Zr2S (P6_3/mmc, hexagonal), +1.5% strain along the [0001] axis, no transverse cell relaxation; hybrid DFT (HSE06); calculated energy gap 0.0 eV
LaIrZn (P-6m2), +1.6% uniaxial strain along [1-100]; SOGGA; calculated energy gap 0.0 eV
HfZrPt4Ni2 (I4/mmm, tetragonal); sX-LDA; calculated energy gap 0.0 eV
MgCd2HgS4 (Pm, monoclinic), +2.4% strain along the [001] axis, no transverse cell relaxation; DD-RSH-CAM; calculated energy gap 2.6 eV
LaRh2Ge2 (I4/mmm, tetragonal); HISS; calculated energy gap 0.0 eV
RbSnBr3 (rubidium tin bromide) (R-3c, rhombohedral); evGW@r2SCAN; calculated energy gap 2.2 eV
TiPtAg (P4/nmm, tetragonal); HISS; calculated energy gap 0.0 eV
ScAgGa (P-6m2, hexagonal), uniaxial strain ∥ [1-100]: +0.75%; HISS; calculated energy gap 0.0 eV
Cd5S4Te (P3m1, trigonal), cell parameters taken from Hg5S4Te; CAM-B3LYP; calculated energy gap 3.2 eV [experimental value: CdS0.8Te0.2 (alloy, wurtzite, P63mc): optical gap = 2.0 eV (film, direct allowed transition, optical transmission)]
K2CaCl4 (C2/m, monoclinic), (010)-plane biaxial strain: +2%; DFT (PBEsol); calculated energy gap 5.0 eV
ScIrRh6 (Fm-3m); DFT (r2SCAN); calculated energy gap 0.0 eV
Pb3Cd2S2Se3 (R3m); DFT (PBEsol); calculated energy gap 0.6 eV
Sr3As2P (P-62m, hexagonal); hybrid DFT (HSE06); calculated energy gap 0.7 eV
KAlSeTe (I212121), +1.2% uniaxial strain along [010]; hybrid DFT (HSE06); calculated energy gap 3.4 eV
In4N2PSb (P3m1, trigonal), -3% (0001) biaxial strain, out-of-plane dimension fixed; WC; calculated energy gap 0.0 eV
CaMgHf2O6 (Imm2); DFT-LDA; calculated energy gap 3.7 eV